Calculated properties

- Cu(111) (clean surface), surface Cu atom (bonded to 9 Cu, and to Sn of the adsorbate; level with the adsorbate-free surface's top heavy atom; one of 3 alike) beside reacted SnH4 (split into H2Sn (on Cu) and 2 × H (on Cu)), adsorbed at a surface density of 1.14 × 10¹⁴ per cm²: r2SCAN+rVV10 (remark: other products may be lower) shortest Cu–Cu bond length 2.47 Å, length of the longest copper–copper bond 2.56 Å, distance from surface Cu to the bonded Sn atom of the adsorbate 2.59 Å